[ωB97M-V/SMD//B3LYP-D4 with no outer waters] [Pt(C₂H₄NO₂)(H₂O)₂]⁺ in aqueous solution, square planar, singlet, ligand bound by 1 amine N and 1 carboxyl O; ligand, in any protonation state: glycinate: Wiberg bond order of the Pt–O(carboxyl) bond = 0.46, Wiberg bond index (WBI) for Pt–N(amine) = 0.52, WBI_min(Pt–OH2) = 0.29, maximum Pt–OH₂ Wiberg bond index = 0.32